Cu3O6Sc2Y in C2/m, No. 12
functional: WC
remark: doubtful: it includes the strain energy of another functional's geometry
enthalpy of mixing ΔH_mix from the R-3m end members ScCuO2 and YCuO2: 10.91 meV per atom